We ran r2SCAN on Nb3Co2Rh in Cm and found that its N(E) within ~0.4 eV of E$_F$ is 1.011 states/eV per atom and its excess enthalpy over a mechanical mixture of P2/m NbRh and P2/m NbCo is 20.39 meV per atom.
When a neutral Ar interstitial in Sc3NiAl5 in P31m (27-atom cell, from the pure elements) is calculated with SevenNet-0 (machine-learned potential), the formation energy is 2.94 eV.
We ran r2SCAN on monoclinic Cu$_4$ZnHgSn$_2$Se$_6$Te$_2$ in Cm, no. 8 and found that its density is 6.110 g/cc, its mean nearest-neighbour distance is 2.478 Å, its lattice parameter a is 11.69 Å, its unit-cell edge length b is 8.292 Å, its cell length c is 8.340 Å and its β (conventional cell) is 90.33 deg.
When a thin film exposing the (100) face of magnesium tin nitride (~9 Å thick ({10-10} of the parent hexagonal lattice), outermost Sn replaced by Si) is calculated with PBEsol, the electron affinity χ is 3.99 eV.
We ran r2SCAN on neutral hydrogen at an interstitial site in trigonal LaCrP$_2$O$_8$ in P$\bar{3}$, no. 147 (36-atom supercell, elemental reference states) and found that its formation energy is 2.03 eV.
When the (100) tetragonal TaRhNiCu surface in I$\bar{4}$m2, no. 119 (d$_{slab}$ = 3.8 Å) is calculated with HSE06, the computed bandgap is 0.00 eV.
We ran PET-OMat-S (machine-learned potential) on Cl_S (site 1 of 3) in monoclinic BaCaGeS4 in P2_1/m (1 in 16) and found that its substitutional energy is -0.33 eV.
When the (11$\bar{2}$0) hexagonal ordered LaAs$_{0.5}$Sb$_{0.5}$ surface in P6$_3$/mmc, no. 194 (d$_{slab}$ = 8.8 Å) is calculated with WC (remark: doubtful: it includes the strain energy of another functional's geometry), the surface formation energy is 0.96 J m-2.
When the (100) tetragonal CaPdAuAg surface in I$\bar{4}$m2, no. 119 (d$_{slab}$ = 6.3 Å) is calculated with HSE06 (remark: doubtful), the N(E) within ~0.2 eV of E$_F$ is 0.327 states/eV per atom.
We ran SevenNet-l3i5 (machine-learned potential) on tetragonal Nb$_2$Rh$_3$Zn in P4/mmm, no. 123 and found that its lowest zone-centre optic mode frequency (negative when imaginary) is 62.28 1/cm.
When a neutral antimony-on-aluminum antisite (next to 4 As) in orthorhombic ordered AlAs$_{0.8}$Sb$_{0.2}$ in Imm2, no. 44 (30-atom supercell, elemental reference states) is calculated with LDA (remark: doubtful: it includes the strain energy of another functional's geometry), the formation energy is 2.34 eV.
When a beryllium-on-bismuth substitution (6-fold site) in triclinic bismuth niobate (substituted fraction x = 1/4) is calculated with PBEsol, the lattice parameter a is 5.359 Å, the unit-cell edge length b is 7.607 Å, the cell length c is 7.859 Å, the ⟨d$_{NN}$⟩ (dopant site, 6-fold coordination) is 2.296 Å and the lattice volume change on a per-atom basis is -2.628 %.
We ran TASK on the (101) tetragonal Sr$_2$Pd surface in I4/mcm, no. 140 (d$_{slab}$ = 12.7 Å) and found that its workfunction is 2.08 eV.
We ran PBEsol on orthorhombic HfWTi$_2$O$_8$ in Cmmm, no. 65 (remark: without LO-TO splitting) and found that its ω$_{max}$(Γ) is 715 1/cm.
We ran PET-OMat-S (machine-learned potential) on the (110) surface of ScNiSn in F-43m (10.8 Å film) and found that its surface formation energy is 1.15 J m-2.
We ran PBEsol on a neutral O interstitial in Hf3ZrCN3 in Pm-3m (32-atom cell, from the pure elements) and found that its formation energy is 0.04 eV.
We ran HSE06 on the (11$\bar{2}$0) trigonal InGa$_2$AlP$_4$ surface in P3m1, no. 156 (d$_{slab}$ = 3.9 Å) and found that its electron affinity χ is 3.50 eV.
When the neutral oxygen vacancy in trigonal SrFeO$_6$I in P312, no. 149 (calculated in a cell of 27 atoms) is calculated with mTASK (remark: not the ground state), the total magnetic moment per cell is 15 μ_B and the maximum local spin moment is 4.281 μ_B.
We ran r2SCAN+D3(BJ) on a neutral tellurium-on-sulfur antisite (site 3 of 7) in trigonal Ta$_2$W$_2$S$_7$Te in P3m1, no. 156 (calculated in a cell of 36 atoms) and found that its N(E) within ~0.4 eV of E$_F$ is 0.427 states/eV per atom.
When the neutral ruthenium vacancy in monoclinic RuAgO$_4$ in C2/c, no. 15 (calculated in a cell of 24 atoms) is calculated with TM (remark: doubtful: the average over energy may be far from the value at the Fermi level itself, and can even change the other way), the N(E) within ~0.4 eV of E$_F$ is 0.537 states/eV per atom.
When the (100) surface of LaPdSn2 in Cmcm (4.5 Å film) is calculated with HSE06, the N(E) within ~0.2 eV of E$_F$ is 0.487 states/eV per atom.
We ran HSEsol on the (001) surface of PbTe2 in Pa-3 (3.8 Å film) (remark: doubtful: it includes the strain energy of another functional's geometry) and found that its surface formation energy is 0.30 J m-2.
When a gold-on-thallium substitution in trigonal YPdTl in P31m, no. 157 (substituted fraction x = 1/9) is calculated with HSE03, the N(E) within ~0.4 eV of E$_F$ is 0.544 states/eV per atom.
When the (110) cubic MnRhPtAl surface in F$\bar{4}$3m, no. 216 (d$_{slab}$ = 4.3 Å) is calculated with PBEsol, the workfunction is 4.78 eV.
We ran r2SCAN on TiTaGe in I4/mmm and found that its N(E) within ~0.4 eV of E$_F$ is 0.570 states/eV per atom.
When a nitrogen-on-phosphorus substitution (site 1 of 5) in trigonal Ga$_5$AlP$_5$As in P3m1, no. 156 (substituted fraction x = 1/15) is calculated with r2SCAN+D3(BJ)-ATM, the substitutional energy is 0.97 eV.
When the (100) orthorhombic Ba$_6$Mg$_5$Ag surface in Cmmm, no. 65 (d$_{slab}$ = 9.0 Å) is calculated with r2SCAN, the workfunction is 2.52 eV.
We ran MACE-MPA-0 (machine-learned potential) on monoclinic Hf$_3$Zr$_3$Zn$_2$O$_2$ in Cm, no. 8 and found that its atomic volume is 16.7 Å³/atom.
When the (101) tetragonal RuCu$_2$Al$_3$ surface in P4/mmm, no. 123 (d$_{slab}$ = 14.2 Å) is calculated with PET-OMat-S (machine-learned potential), the surface formation energy is 1.80 J m-2.
When W substituting for Ta in a sheet of PtTa2Se6 (1 in 6) is calculated with r2SCAN+SOC (remark: doubtful), the workfunction is 5.01 eV.
We ran PET-OMat-S (machine-learned potential) on a chlorine-on-boron substitution in hexagonal YRh$_3$B$_2$ in P6/mmm, no. 191 (substituted fraction x = 1/12) and found that its substitutional energy is 1.73 eV.
We ran SevenNet-l3i5 (machine-learned potential) on a sulfur-on-iodine substitution (site 2 of 2) in monoclinic EuLaI$_4$ in C2/c, no. 15 (substituted fraction x = 1/16) and found that its substitutional energy is -1.00 eV.